Computed values

r2SCAN meta-GGA gives CsHgBr2Cl (P4/mmm) a ΔE_f of -1.25 eV atom⁻¹.
r2SCAN+rVV10 gives CuBi7Sb24Se48 (No. 8) a ΔE_f of -0.28 eV atom⁻¹.
r2SCAN meta-GGA gives rhombohedral barium titanate a ΔE_f of -3.42 eV atom⁻¹. When BaTiO3 (P4mm) is measured, the formation enthalpy is -1659.8 kJ/mol (298 K).
r2SCAN meta-GGA predicts that AlCoSc (No. 63) has a ΔE_f of -0.46 eV atom⁻¹.
r2SCAN meta-GGA predicts that Sr3AlO4F (I4/mcm) has a ΔE_f of -3.36 eV atom⁻¹.
r2SCAN meta-GGA gives Ir5NiMg2B2 (No. 127) a ΔE_f of -0.43 eV atom⁻¹.
r2SCAN+rVV10 predicts that CsAu2Bi2 (C2/m) has a ΔE_f of -0.24 eV atom⁻¹.
r2SCAN+U gives Mo15VFeMg7O56 (No. 1) a ΔE_f of -2.17 eV atom⁻¹.
r2SCAN meta-GGA gives Nb5Ra5O17 (No. 71) a ΔE_f of -3.07 eV atom⁻¹.
r2SCAN meta-GGA gives TiPbS2 (No. 166) a ΔE_f of -1.19 eV atom⁻¹.
r2SCAN meta-GGA predicts that Pb5Nb3O12F (P63/m) has a ΔE_f of -2.15 eV atom⁻¹.
r2SCAN meta-GGA predicts that TcBe35O36 (No. 8) has a ΔE_f of -2.84 eV atom⁻¹.
r2SCAN+rVV10 gives CuAu-ordered InAlAs2 (P-4m2) a ΔE_f of -0.47 eV atom⁻¹.
r2SCAN meta-GGA gives Pu3O4Te (P4/mmm) a ΔE_f of -3.19 eV atom⁻¹.
r2SCAN meta-GGA gives SnSrS3 (No. 62) a ΔE_f of -1.29 eV atom⁻¹.
r2SCAN meta-GGA gives BeHgTe2 (No. 122) a ΔE_f of -0.31 eV atom⁻¹.